Simulation summary

We ran learned potential, on a structure that it relaxed and DFT didn't on the (100) surface of spinel Ni2CoO4 (space group Fd-3m, no. 227) (slab: large) and found that its H adsorption energy from a machine-learned potential (geometry optimized with that potential, not DFT) is -1.52 eV, its O adsorption energy from a machine-learned potential (geometry optimized with that potential, not DFT) is 2.58 eV and its ΔE_H* − ΔE_O* (ML potential, geometry relaxed by the same potential and not by DFT) is -4.09 eV.
When MgNi7S16 (space group R-3, no. 148) is calculated with HSE06, the calculated bandgap is 2.26 eV.
When the (001) surface of SrLaBi (space group I4/mmm, no. 139) is calculated with r2SCAN+rVV10, the surface energy per unit area is 0.50 J m⁻².
We ran HSE06 (on a learned potential's structures, which DFT didn't relax again where its forces were small, with any size correction from that potential's own relaxations, and in HSE06's lattice) on Y2CrSbO7 (space group Imma) and found that its copper interstitial migration energy along the most favorable pathway (HSE06) is 2.005 eV.